Computed values

BeGa2Te4 (space group I-4, No. 82), (103) surface plane by r2SCAN meta-GGA → specific surface energy 0.4 J/m²
Mo3Ir (space group Pm-3n) by r2SCAN meta-GGA → density 13.00 g cm⁻³, energy relative to competing phases 72 meV/atom, energy of cohesion 6.08 eV/atom, density of states at the Fermi level 1.09 per eV per atom
RuSeS (space group P2_13, No. 198) by r2SCAN meta-GGA → net spin moment 0.0 μ_B/atom
Ga2TeS2 (space group I4_1md, No. 109) by r2SCAN+rVV10 → computed lowest direct bandgap 2.56 eV
L12 ScRh3 by phonons alone in r2SCAN, at 300 K → electron MFP at room temperature (r²SCAN, incl. SOC correction if any) 6.6 nm, phonon-limited electrical resistivity at room temperature (r2SCAN, including any spin-orbit correction) 14.06 uOhm cm
Co2Al2Si (space group P-3m1, No. 164) by r2SCAN meta-GGA → E_f -0.5 eV/atom
BiZrO4 (space group P-1, No. 2) by r2SCAN+rVV10 → elastic shear modulus 62 GPa, Young's modulus 164 GPa
Ba4Sr8Ca (space group R-3m) by DFT-LDA → K0 13 GPa
Ba2Ir3O8 (space group C2/m, No. 12) by r2SCAN meta-GGA → density 8.27 g cm⁻³, energy relative to competing phases 42 meV/atom, energy of cohesion 5.29 eV/atom
1T-titanium(IV) telluride by Meep, on r2SCAN+D4 → wire-grid polarizer extinction ratio at 193 nm 15.6 dB, transmission of the wire grid at 193 nm 30 %
Fe3Ni2 (space group I4/mmm), (105) surface by r2SCAN meta-GGA → specific surface energy 2.3 J/m²
Sc4C3 (space group I-43d, No. 220), temperature: 900, bands: hse06, carriers: electrons, doping: 19 by strained cells' stresses (r2SCAN+rVV10) → longitudinal modulus used as AMSET input 221 GPa